First-principles data

DFT-HSE06 run on K11Bi5O12 (Cm) finished: calculated bandgap energy = 1.9 eV
r2SCAN+rVV10 run on LiTlGaSbO6 (R3) finished: net magnetization = 0.0 μ_B/atom
r2SCAN+U run on lead lanthanum molybdenum oxide (Pb2LaMo3O12) (P-1) finished: atomic volume = 15 A^3/atom
DFT-r2SCAN run on CsScP2Se6 (P312), (0001) facet finished: ionization energy = 3.9 eV